Calculations on interstitial H neighboring an As-on-Ga antisite (H_i–As_Ga) in ZB GaAs (charge 0, spin 1/2, about C3v symmetry, nucleus: Ga with 4 As at 2.45 to 2.46 Å, 6.05 Å from the atom with the most spin, mean of 6 alike) with PBEsol on HSE06 geometries (remark: this charge is never the stable one) yield a net spin on the atom (in its Voronoi cell) of 0.007 electrons.

With rev-vdW-DF2, we obtain for Zr(N(CH3)2)2 adsorbed on Al-terminated D023-ZrAl3(110) a net Bader charge on the adsorbate of -0.41 e, a work function change on adsorption (one adsorbate per 1.47 nm²) of -0.88 eV and a highest harmonic wavenumber of the adsorbate of 2994 cm-1.

With DFT (r2SCAN), we obtain for an O atom (bonded to 2 Ga; 3.14 Å from the defect) at an O vacancy holding one H (charge -1; as H on metal; the missing O was bonded to 3 Ga; nearest metals Ga at 1.6 Å, Ga at 1.7 Å, Ga at 2.1 Å, Ga at 3.2 Å and Ga at 3.6 Å) in gallium zinc oxide (amorphous, 5 Ga per 1 Zn) (remark: not checked against measurements; a learned potential made the glass; metals trap two of the electrons; without the cell's charged background, about 0.2 eV higher per unit of positive charge; with the core hole its sign may differ) an initial-state O 1s binding-energy shift (relative to its element's mean in the defect-free film) of -0.46 eV and an initial-state O 1s binding-energy shift (relative to the same atom without the defect) of 0.25 eV.

With r²SCAN+rVV10, we obtain for a gain peak (mostly the symmetric C-H stretch of CH3 bonded to Si) in the infrared difference spectrum (after less before, reacting groups only, field normal to the surface, 20 cm-1 line width) of the step SiH3CH3(g) → SiH3* + CH3* (at the two atoms of one dimer (bare Si and bare Ge)) on otherwise H-terminated Si(001)-2×1 (simulation cell of 2.4 nm²) (remark: the product may have lower forms) a harmonic wavenumber of 3012 cm-1.

Calculations on the aqueous cleavage of the Si-N bond of Si(OSiH3)2(NH2)-NHSiH3 (a cluster model of silicon oxynitride) by H3PO4 with H3O⁺ (3 further explicit waters, etchant at 1 mol/L, its parts already together, associative path) with PBE0-D3(BJ)/SMD//B3LYP-D4 (remark: this method missed its lab check; probably overstates the barrier, as another protonated group would leave first; ωB97M-V's Si-N barriers are far below those from measured etch rates) yield a Gibbs energy barrier at 25 °C (largest rise from the reactants or any minimum reached first) of 22.0 kJ/mol and a log10 of the Eyring rate per bond in s⁻¹ (25 °C, 1 mol/L of preassociated etchant) of 8.9.

Calculations on the gas-phase protolysis Pt(CH3)(NH2)(cod) + NH3 → Pt(NH2)2(cod) + CH4 (cod: 1,5-cyclooctadiene) with r²SCAN-D4//ωB97X-D3(BJ) (remark: the same calculation in ωB97M-V missed its lab check on activation energies) yield an activation enthalpy at 298 K (from separated reactants, singlet path) of 168.8 kJ/mol.

With ωB97X-D3(BJ), we obtain for ZrH3Cl + SiH4 → ZrH4 + SiH3Cl (gas-phase ligand exchange) a Zr-Cl distance (reacting bond in the first reactant) of 2.31 Å, a Zr-Cl Mayer bond order (reacting bond in the first reactant) of 1.12, a Hirshfeld charge on the Zr in the first reactant of 0.70 e, a Si-H distance (reacting bond in the second reactant) of 1.48 Å, a Si-H Mayer bond order (reacting bond in the second reactant) of 0.96 and a Hirshfeld charge on the Si in the second reactant of 0.29 e.

With B3LYP-D4/C-PCM, we obtain for the intermediate in the aqueous cleavage of the Si-Si bond of Si(OH)3-Si(GeH3)3 (a cluster model of SiGe) by water (3 further explicit waters, in pure water, direct path with no adduct; at this point: with the bond broken and a new group on the center) a Si-Si distance (bond to the leaving group) of 4.305 Å.

Calculations on a lone P ad-atom on Mo(211) with r²SCAN+rVV10 (remark: not checked against measurements; the slab's magnetism may be an artefact) yield an adsorption energy from the free atom (negative if bound) of -6.141 eV.

Calculations on the reaction O-H* + GeCl4 → O-GeCl3* + HCl (first ligand exchange) on hydroxylated m-HfO2(-111) with 2.3 terminal and 2.3 bridging OH per nm² (simulation cell of area 1.31 nm²) with rev-vdW-DF2//r²SCAN+rVV10 (remark: not checked against measurements) yield an adsorption energy before reaction (negative if bound) of -1.16 eV and a reaction energy (from the separated reactants to the separated products, at the best site found) of -0.64 eV.

Calculations on interstitial Fe (Fe_i) in rhombohedral TiBaO3 (No. 160) with DFT (r2SCAN) yield a Bader charge of the Fe atom (defect charge +4) of 1.65 e, a Bader charge of the Fe atom (defect charge +3) of 1.46 e, a Bader charge of the Fe atom (defect charge +2) of 1.18 e and a Bader charge of the Fe atom (defect charge +1) of 0.93 e.

Calculations on Ag on Cd's site next to Cl on Te's site in zinc-blende CdTe (F-43m) (charge 0, atom: Cl with 3 Cd at 2.75 to 2.76 Å, part of the defect) with r²SCAN ΔSCF (remark: such values missed their lab check, which had only other elements) yield a core-level Cl 2p binding-energy shift (relative to Cl on Te's site at charge +1) of -0.28 eV, an initial-state part of the Cl 2p shift (relative to Cl on Te's site at charge +1) of -0.37 eV and a final-state (screening) part of the Cl 2p shift (relative to Cl on Te's site at charge +1) of 0.09 eV.

With HSE06 on r²SCAN geometries, we obtain for an O atom (bonded to 1 In and 2 Ga; 3.40 Å from the defect) at an O vacancy holding two H (charge 0; as two H on metals; the missing O was bonded to 3 In and 1 Ga; nearest metals In at 1.9 Å, In at 2.1 Å, Ga at 2.4 Å, In at 2.5 Å and In at 3.9 Å) in amorphous In-Ga oxide (In:Ga = 1:1) (remark: such values missed their lab check; a learned potential made the glass) a quadrupole coupling C_Q of ¹⁷O of 5.75 MHz.

Calculations on the reaction Ru(chd)(CO)* → Ru(chd)* + CO* on Ru(10-15) (chd: 1,3-cyclohexadiene) with harmonic transition-state theory on r²SCAN+rVV10//rev-vdW-DF2 (remark: the same calculation in rev-vdW-DF2 missed its lab check on barriers; an adsorbate's ring lies on the surface, and has nearly left its metal) yield a log10 of the forward rate constant in s⁻¹ (200 °C) of 11.3, a log10 of the forward rate constant in s⁻¹ (300 °C) of 11.8 and a log10 of the forward rate constant in s⁻¹ (400 °C) of 12.1.

Calculations on the reaction Co(tmeda)Cl2(g) + 3 SiH2I2(g) → CoSi2(s) + tmeda(g) + SiCl2(g) + 3 H2(g) + 3 I2(g) (tmeda: tetramethylethylenediamine) with rev-vdW-DF2 (remark: this method missed its lab check, putting depositions too far uphill) yield an electronic reaction energy of 2.66 eV, a reaction free energy with each gas at 1 bar (200 °C) of 0.26 eV, a reaction free energy with each gas at 1 bar (300 °C) of -0.18 eV and a reaction free energy with each gas at 1 bar (400 °C) of -0.62 eV.

With transition-state theory on r²SCAN+rVV10, we obtain for the etch step (*O)2SiF2 + CF3(g) → (*O)SiF2• + *OCF3 (CF3• breaking the Si-O back bond, from the O side) on a-SiO2 surface at a coverage of 4.1 F nm⁻² (1.45 nm² cell, site where one silicon atom initially has bonds of 1.56 and 1.58 Å to fluorine and 1.60 and 1.61 Å to oxygen and loses the 1.61 Å bond) (remark: this method missed its lab check on barriers; a lower path may exist; one patch of a glass that a learned potential made; one site of one small amorphous model; semilocal DFT tends to lower or remove radicals' barriers; the surface is metastable, as it has a lower form) a log10 of the rate of crossing the barrier in s⁻¹ (from the gas at 1 Torr, per free site, 25 °C) of -35.0, a log10 of the rate of crossing the barrier in s⁻¹ (from the gas at 1 Torr, per free site, 250 °C) of -19.2, a log10 of the rate of crossing the barrier in s⁻¹ (from the gas at 1 Torr, per free site, 600 °C) of -10.6, a log10 of the rate constant of crossing the barrier in s⁻¹ (from the adsorbed state, 25 °C) of -29.1, a log10 of the rate constant of crossing the barrier in s⁻¹ (from the adsorbed state, 250 °C) of -11.5 and a log10 of the rate constant of crossing the barrier in s⁻¹ (from the adsorbed state, 600 °C) of -2.1.

With G0W0@r²SCAN + r²SCAN relaxation energies, we obtain for As substituting for Zn (AsZn) in SnZn2O4 (No. 91) (substitutional site 4a, coordination number 6 with O ligands, mean bond length at the site 2.13 Å) (remark: an unsure finite-size correction; the host's gap may be too narrow; not converged with the cell's size; not checked against measurements) a transition level above valence band (+3/+1) of 2.45 eV.

With PBEsol on r²SCAN+rVV10 geometries, we obtain for (111)-oriented polar orthorhombic ZrO2 (space group Pca2_1) between short-circuited (0001)-oriented ruthenium electrodes (6 cation planes thick, hcp Ru strained to fit the film, abrupt single-domain model, polarization counted from cubic fluorite, with 1/2 O removed and 1/2 F added for each outermost cation at its top interface, polarized toward the top interface) (remark: not checked against measurements) a shift of the top interface's electron barrier from the stoichiometric interface's of -0.11 eV.

With DD-RSH-CAM, we obtain for Ru substituting for Zn (RuZn) in ZnMgO2 (No. 26) (ordered alloy) an emission width at 300 K (hole capture at charge 0) of 0.82 eV.

Calculations on the Ruddlesden–Popper (RP) compound Sr4Zr3O10 ((001)-oriented film under 0% biaxial strain, space group P21/c) with HSE06 on r²SCAN+rVV10 geometries (remark: not checked against measurements; the Ruddlesden-Popper cell can't hold tilts that may lower it) yield a computed band gap of 5.36 eV.

Calculations on the band of the O-H stretch of hydrogen-bonded OH bonded to Al, Ga and In (one mode per cell) at the reacting site after the step O-H* + O-AlMe2* → (O)2AlMe* + CH4 (earlier: AlMe3 monomer binds at O-H and loses Me as CH4) on amorphous InGaZnO4 with 6.9 OH per nm² (1.2 nm² cell) with DFT-PBEsol (remark: not checked against measurements; one small patch, and a learned potential made the glass; another conformer than in r2SCAN+rVV10; the product may have lower forms) yield an infrared intensity (per cell, field normal to the surface) of 0.1 km/mol.

Calculations on the In(CH3)2F···SiF3CH3 product complex formed by gas-phase ligand exchange between In(CH3)3 and SiF4 (singlet state) with PW6B95-D3(BJ)//ωB97X-D3(BJ) (remark: not checked against measurements) yield an enthalpy at 298 K relative to the separated reactants of -45.9 kJ/mol.

With hybrid DFT (HSE06), we obtain for H interstitial in amorphous In-Hf-O (In:Hf = 5:1) (mean over sites, Fermi level at the conduction band minimum, against ½H2) (remark: a learned potential made the glass; not checked against measurements) a formation energy (charge +1) of -0.67 eV and a formation energy (charge -1, counting only the hydride at -1) of 1.13 eV.

With PBEsol on HSE06 geometries, we obtain for Al substituting for Y (AlY) in cubic Y2O3 (No. 206) (charge +2, spin 1, on the Y site with 6 O at a mean 2.28 Å, about C2 symmetry, nucleus: Al with 4 O at 1.82 to 1.86 Å, part of the defect, 2.89 Å from the atom with the most spin) a quadrupole coupling eQVzz/h of ²⁷Al of -2.00 MHz and a net spin on the atom (in its Voronoi cell) of -0.007 electrons.